DFT results

According to PET-OMat-S (machine-learned potential), LaYC4 in #129 (2/2 SL) has a formation energy from the elements of -0.24 eV/atom. According to MACE-MPA-0+D3(BJ) (machine-learned potential), BaSrLa2N2O2 in #160 (1/1 SL) has a formation energy from the elements of -2.15 eV/atom. At the PBEsol level, MnCu2Ag2ZnAl2 in #123 (2/2 SL) shows a formation energy from the elements of -0.07 eV/atom. At the r²SCAN level, La2ZrTiSiGe in #17 (1/1 SL) shows a formation energy from the elements of -0.67 eV/atom. According to PBEsol, Sr2Cu2AlGaN2 in #99 (1/1 SL) has a formation energy from the elements of -0.50 eV/atom. According to r²SCAN, Pd2AgGa in #123 has a formation energy from the elements of -0.46 eV/atom. According to BLYP, HfZrGe4 in Amm2 (1 + 1 superlattice) (remark: doubtful: it includes the strain energy of another functional's geometry) has a formation energy from the elements of -0.30 eV/atom. At the PET-MAD-S 1.6 (machine-learned potential) level, Hf2Au2InGa in #160 (2/2 SL) shows a formation energy from the elements of -0.46 eV/atom. According to vdW-DF-cx, Hf2Nb2C2SeS in P-6m2 (1 + 1 superlattice) (remark: doubtful: it includes the strain energy of another functional's geometry) has a formation energy from the elements of -1.16 eV/atom. According to PET-MAD-S 1.6 (machine-learned potential), TiZrTa2Ge2 in #107 has a formation energy from the elements of -0.60 eV/atom. At the PET-OMat-S (machine-learned potential) level, Mg2Cd2CoCu3 in #99 (1/1 SL) shows a formation energy from the elements of 0.05 eV/atom. At the TM level, TiW in #221 shows a formation energy from the elements of 0.11 eV/atom. At the r2SCAN-L level, Cs2Tl2NiPdSe4 in #25 (1/1 SL) (remark: doubtful: it includes the strain energy of another functional's geometry) shows a formation energy from the elements of -0.67 eV/atom. According to r²SCAN, Sc3Pt2 in P-3m1 has a formation energy from the elements of -1.18 eV/atom. At the r2SCAN+D3(BJ) level, Ga4TeSeS2 in #156 (3/3 SL) shows a formation energy from the elements of -0.63 eV/atom. At the LDA level, Sc3InSe3S3 in #146 (1/1 SL) (remark: doubtful: it includes the strain energy of another functional's geometry) shows a formation energy from the elements of -1.51 eV/atom. According to LDA, MgAg2SnTe4 in #111 (remark: doubtful: it includes the strain energy of another functional's geometry) has a formation energy from the elements of -0.16 eV/atom. According to PBEsol, Mn6CoNi in P-6m2 (2 + 2 superlattice) has a formation energy from the elements of -0.03 eV/atom. According to PET-MAD-S 1.6 (machine-learned potential), CaHgGe in #194 has a formation energy from the elements of -0.50 eV/atom. At the PBEsol level, LaZrP2 in #166 shows a formation energy from the elements of -1.51 eV/atom. According to PET-OMAD-S (machine-learned potential), ZrPdPtSiGe in #21 (1/1 SL) has a formation energy from the elements of -0.76 eV/atom. According to PBEsol, Hf2Sc2IrNi2Zn in R3m (4 + 4 superlattice) has a formation energy from the elements of -0.57 eV/atom. At the HSE06 level, Y3ZnN in Pm-3m (remark: doubtful: it includes the strain energy of another functional's geometry) shows a formation energy from the elements of -0.90 eV/atom. At the PBEsol level, HgAs2 in #194 shows a formation energy from the elements of 0.06 eV/atom.